First-principles data

Formula  Symmetry  Theory  Result
Sr3PtAl3Ge2  P-62m  r2SCAN  Pt–Al nearest-neighbor distance 2.77 Å; Al–Ge nearest-neighbor distance 2.91 Å; Sr–Pt nearest-neighbor distance 3.09 Å
La2GaTe  P4/mmm, #123  r2SCAN+rVV10  La–Ga nearest-neighbor distance 3.18 Å; La–Te nearest-neighbor distance 3.18 Å
β-Sm(BH4)3  -  r2SCAN  B–H nearest-neighbor distance 1.22 Å; Sm–H nearest-neighbor distance 2.36 Å
V2CS2  R-3m  r2SCAN+rVV10  V–C nearest-neighbor distance 2.07 Å; V–S nearest-neighbor distance 2.35 Å
Li3Tb2YSe6  C2/m, #12  r2SCAN  Li–Se nearest-neighbor distance 2.84 Å; Y–Se nearest-neighbor distance 2.86 Å; Tb–Se nearest-neighbor distance 2.87 Å
La2Rh3Ga5  Ibam, #72  r2SCAN  Rh–Ga nearest-neighbor distance 2.51 Å; La–Ga nearest-neighbor distance 3.15 Å
Ni2CuZn8  C2/m, #12  r2SCAN  Ni–Zn nearest-neighbor distance 2.48 Å; Cu–Zn nearest-neighbor distance 2.59 Å
HgCdBr2  R-3m, #166  r2SCAN+rVV10  Cd–Br nearest-neighbor distance 2.77 Å; Hg–Br nearest-neighbor distance 3.78 Å
C12H18ClIrO  P-1, #2  r2SCAN+rVV10  H–C nearest-neighbor distance 1.09 Å; C–O nearest-neighbor distance 1.16 Å; distance between nearest carbon atoms 1.42 Å; Ir–C nearest-neighbor distance 1.83 Å; Ir–Cl nearest-neighbor distance 2.39 Å
Ba4Al3TiO4(PO4)4F4  P-1  r2SCAN  P–O nearest-neighbor distance 1.52 Å; Al–F nearest-neighbor distance 1.80 Å; Al–O nearest-neighbor distance 1.86 Å; Ti–O nearest-neighbor distance 1.89 Å; Ba–F nearest-neighbor distance 2.67 Å
NaErW2O8  I-4, #82  r2SCAN  W–O nearest-neighbor distance 1.79 Å; Er–O nearest-neighbor distance 2.35 Å; Na–O nearest-neighbor distance 2.44 Å
LiCd4Ge5O14(OH)  P-1, #2  r2SCAN  O–H nearest-neighbor distance 1.04 Å; Ge–O nearest-neighbor distance 1.72 Å; Li–O nearest-neighbor distance 1.94 Å; Cd–O nearest-neighbor distance 2.20 Å